According to HSE, a defect pair of substitutional Mg on the Hf site and substitutional Ti on the Hf site in monoclinic hafnium oxide (P2$_1$/c, #14) has an E(0/2-) - E$_{VBM}$ of 1.38 eV, an E$_{CBM}$ - E(0/2-) of 4.31 eV, an E(2-/3-) - E$_{VBM}$ of 4.36 eV and an E$_{CBM}$ - E(2-/3-) of 1.33 eV.